formula	system	theory	remark	result
decomposition of surface-bound NH3 to surface-bound NH2 and H on Ir(211) with 9.1 coadsorbed NH per nm²	1.09 nm² cell	harmonic transition-state theory on optB88-vdW//rev-vdW-DF2	the same calculation in rev-vdW-DF2 missed its lab check on clean surfaces' barriers	log10 of the forward rate constant in s⁻¹ (200 °C) -0.6; log10 of the forward rate constant in s⁻¹ (300 °C) 1.7; log10 of the forward rate constant in s⁻¹ (400 °C) 3.4; log10 of the reaction probability per collision from the gas (300 °C, if the layer doesn't block it) -7.1
Al(C2H5)2Cl* → Al(C2H5)2* + Cl* on Al/Cu-terminated θ-CuAl2(101)	-	harmonic transition-state theory on optB88-vdW//rev-vdW-DF2	the same calculation in rev-vdW-DF2 missed its lab check on barriers	log10 of the forward rate constant in s⁻¹ (200 °C) 11.3; log10 of the forward rate constant in s⁻¹ (300 °C) 11.5; log10 of the forward rate constant in s⁻¹ (400 °C) 11.7; log10 of the backward rate constant in s⁻¹ (300 °C, per site at unit coverages) 12.5; log10 of the reaction probability per collision from the gas (300 °C) 0.0
the reaction Co(acac)3* → Co(CH3C(O)CHC(CH2)O)(acac)2* + H* on Co/Si-terminated CoSi(100) precovered with 3.8 I per nm²	1.56 nm² cell, acac: acetylacetonate	harmonic transition-state theory on r2SCAN+rVV10//rev-vdW-DF2	the same calculation in rev-vdW-DF2 missed its lab check on clean surfaces' barriers; the search may have missed a lower arrangement of the layer; the slab's lower magnetic state isn't used; may be too fast, as any rise to the separated fragments isn't counted	log10 of the forward rate constant in s⁻¹ (200 °C) 2.2; log10 of the forward rate constant in s⁻¹ (300 °C) 4.1; log10 of the forward rate constant in s⁻¹ (400 °C) 5.5
the reaction MoCp2Cl2* → MoCpCl2* + (Cp)* on Mo(110) precovered with 11.4 H per nm²	1.75 nm² cell	harmonic transition-state theory on rev-vdW-DF2	this method missed its lab check on clean surfaces' barriers; an adsorbed state may be short-lived; DFT didn't follow the whole path; may be too fast, as any rise to the separated fragments isn't counted	log10 of the forward rate constant in s⁻¹ (200 °C) -1.2; log10 of the forward rate constant in s⁻¹ (300 °C) 1.2; log10 of the forward rate constant in s⁻¹ (400 °C) 2.8
cyclo[CH2CH2CH2CH2CH2]* → cyclo[CH2CH2CH2CH2CH]* + H* step on D0₂₃-ZrAl3(110) (Al termination)	-	harmonic transition-state theory on RPBE//rev-vdW-DF2	the reactant is unbound in this method, so this means little	log10 of the forward rate constant in s⁻¹ (200 °C) -1.9; log10 of the forward rate constant in s⁻¹ (300 °C) 0.5; log10 of the forward rate constant in s⁻¹ (400 °C) 2.2
dissociation of adsorbed Hf(NH3)Br3 into adsorbed Hf(NH2)Br3 and H on the Hf/N-terminated HfN(100) surface	-	harmonic transition-state theory on RPBE//rev-vdW-DF2	the barrier may be too low, as DFT didn't follow the whole path	log10 of the forward rate constant in s⁻¹ (200 °C) 10.3; log10 of the forward rate constant in s⁻¹ (300 °C) 10.6; log10 of the forward rate constant in s⁻¹ (400 °C) 10.8; log10 of the backward rate constant in s⁻¹ (300 °C, per site at unit coverages) -3.3
the reaction HCHO* → HCO* + H* on Rh(111) precovered with 1.3 hfac per nm²	1.57 nm² cell, hfac: hexafluoroacetylacetonate	harmonic transition-state theory on RPBE//rev-vdW-DF2	-	log10 of the forward rate constant in s⁻¹ (200 °C) 13.0; log10 of the forward rate constant in s⁻¹ (300 °C) 13.1; log10 of the forward rate constant in s⁻¹ (400 °C) 13.1; log10 of the backward rate constant in s⁻¹ (300 °C, per site at unit coverages) 7.6
reaction Ru(C2H5)Cp(CO)2* → Ru(C2H5)Cp(CO)* + CO* on Ru(10-15) precovered with 11.8 H per nm²	1.69 nm² cell	harmonic transition-state theory on rev-vdW-DF2	this method missed its lab check on clean surfaces' barriers; the saddle has no imaginary mode on a rigid slab; may be too fast, as any rise to the separated fragments isn't counted	log10 of the forward rate constant in s⁻¹ (200 °C) 10.5; log10 of the forward rate constant in s⁻¹ (300 °C) 10.9; log10 of the forward rate constant in s⁻¹ (400 °C) 11.1; log10 of the reaction probability per collision from the gas (300 °C, if the layer doesn't block it) 0.0